Calculated properties

We ran PBEsol ΔSCF on r2SCAN+rVV10 geometries on a C atom (in C9H17N2Zr; bonded to H, 2 C and Zr; one of 5 alike) of the adsorbed product of the step O-H* + ZrCp(NMe2)3 → O-Zr(C5H5)(NMe2)2* + HNMe2 on hydroxylated wurtzite ZnO(0001) with a bridging OH density of 5.6 × 10¹⁴ cm⁻² (at a coverage of 0.92/nm²) (remark: not checked against measurements; the slab has an unscreened polarization field; the product may have lower forms) and found that its carbon 1s core-level binding-energy shift relative to carbon bonded to H, 2 carbon and Zr in gaseous cyclopentadienyltris(dimethylamino)zirconium is -2.12 eV.
When the reaction GaBr3* → GaBr3(g) at the added Ga atom (originally bonded to 6 F) on GaF3(01-12) with one added GaF3 unit (surface area of 2.01 nm² per cell) is calculated with ωB97M-V//r2SCAN+rVV10 (remark: not checked against measurements), the desorption energy of the volatile etch product is 2.17 eV.
We ran rev-vdW-DF2 on CH2 adsorbed on Mo(110) precovered with 1.7 PhEt per nm² (1.75 nm² cell, PhEt: ethylbenzene) (remark: this method missed its lab check on clean surfaces; the search may have missed a lower arrangement of the layer; the clean surface's cell may differ in width) and found that its weakening of adsorption relative to the clean surface (positive if weaker) is -0.01 eV.
When a cluster of 6 Ru atoms on the bare monoclinic WO3(001) surface (most stable cluster geometry obtained, surface reaction not included) is calculated with PBEsol (remark: the same calculation in r2SCAN+rVV10 missed its lab check), the energy gain per atom on clustering of isolated adatoms (positive if clustering is favorable) is 1.32 eV, the formation energy per metal atom (reference: bulk metal) is 2.06 eV, the per-atom atomisation energy of the adsorbed cluster into gas-phase atoms, leaving the clean slab is 5.71 eV, the binding energy relative to separate adsorbed clusters of 4 and 2 atoms (positive if bound) is 2.43 eV and the binding energy relative to separate adsorbed clusters of 3 and 3 atoms (positive if bound) is 4.77 eV.
We ran HSE06-D3(BJ)//r2SCAN+rVV10 with a ωB97M-V cluster correction on the etch step (*Ge)SiBr3 + HF(g) + H2O(g) → *GeH + H2O(g) + SiBr3F(g) (HF breaking the last Si-Ge back bond, with H2O as the proton's relay) on Ge(111) surface with each topmost Ge atom bonded to one H atom (simulation cell of 1.25 nm²) (remark: r2SCAN+rVV10 missed its lab check on barriers; a higher saddle may lie on the way; the saddle covers only a later part of the step) and found that its E_act (adsorbed reactants → TS) is 1.93 eV and its transition-state energy minus the sum of the isolated reactant energies is 1.21 eV.
We ran a mean-field microkinetic model on r2SCAN+rVV10//rev-vdW-DF2 (worse than guessing on published processes) on TiF4/SiH3CH3 thermal ALD of TiSi2 on Si/Ti-terminated C54-TiSi2(131) (a < b < c axes) (doses: 10 Pa for 2 s then 100 Pa for 10 s, with 5 s purges) (remark: this model missed its lab check; some by-products' volatility is assumed; saturation is unsure, as dense layers rebuild the surface; no growth of TiSi2, with solid C favoured; that may be false, as this functional puts deposition too far uphill; the outcome rests on a by-product's vapour pressure, which is very unsure) and found that its net per-cycle Si growth at 400 °C is 0.00 atoms/nm² and its net per-cycle Ti growth at 400 °C is 0.00 atoms/nm².
We ran HSE06 on r2SCAN geometries on an O atom (bonded to 2 In and 2 Zn; 2.82 Å from the defect) at an O vacancy holding one H (charge -1; as H on metal; the missing O was bonded to 3 In; nearest metals In at 2.1 Å, In at 2.2 Å, In at 2.3 Å, Zn at 3.1 Å and Zn at 3.2 Å) in indium zinc oxide (amorphous, 1 In per 1 Zn) (remark: such values missed their lab check; a learned potential made the glass; it may ionize in a larger cell; metals trap two of the electrons, and in HSE06 such forms are almost never as stable as charge +1) and found that its electric quadrupole coupling constant C_Q of the O-17 nucleus is 2.15 MHz.
We ran PBEsol ΔSCF on r2SCAN+rVV10 geometries on a surface Zn atom (bonded to 3 S, and to Cl of the adsorbate; 0.3 Å below the adsorbate-free surface's top heavy atom) beside intact adsorbed HfCl4 on bare zinc-blende ZnS(110) (at a coverage of 0.82/nm²) (remark: its lab check passed, but had no case like this; its calibration, in a metal, may not carry over) and found that its Zn 2p3/2 binding energy (referenced to the vacuum level of the adsorbate-free surface, calibrated to one measured line) is 1027.11 eV.
We ran r2SCAN-D4//ωB97X-D3(BJ) on the reactant complex (RC) of the protolysis Sc(CH3O)2Br(g) + CH3OH(g) → Sc(CH3O)3(g) + HBr(g) (spin multiplicity 1) (remark: not checked against measurements) and found that its relative enthalpy ΔH at 298 K (isolated reactants taken as zero) is -108.9 kJ/mol.
We ran r2SCAN on a Zn atom (bonded to 4 O at 1.92 to 2.17 Å) in indium zinc oxide (amorphous, 1 In per 5 Zn) (undefected host, quenched structure no. 4) (remark: such values missed their lab check; a learned potential made the glass) and found that its ⁶⁷Zn NQCC (C_Q) is 32.6 MHz and its EFG tensor asymmetry is 0.53.
We ran r2SCAN+rVV10 on one Ar atom in TiSi2O6 glass (static, min.-energy site, 1 cell, d(center–nearest atom) = 2.72 Å in pristine glass, min. contact d(Ar···O) = 2.95 Å) (remark: a learned potential made the glass; bonds of the glass change; counted from a lower form of the glass) and found that its guest harm. vib. freq. (highest, glass fixed) is 160 cm^-1, its 2nd highest harmonic frequency of the guest (host atoms fixed) is 100 cm^-1 and its 3rd highest harmonic normal-mode frequency of the gas species with the glass network fixed is 60 cm^-1.
We ran LAK on r2SCAN geometries on a Ga atom (bonded to 5 O; 3.92 Å from the defect) at an O vacancy holding one H (charge +1; as H on metal; the missing O was bonded to 2 Ga and 1 Zn; nearest metals Ga at 1.6 Å, Zn at 1.9 Å, Ga at 2.1 Å, Zn at 3.4 Å and Zn at 3.7 Å) in gallium zinc oxide (amorphous, 2 Ga per 1 Zn) (remark: such values missed their lab check; a learned potential made the glass) and found that its ⁷¹Ga C_Q is -21.9 MHz.